Calculations on In$_2$AlP$_2$Sb (P3m1, no. 156) with r²SCAN+SOC yield a calculated bandgap energy of 0.00 eV.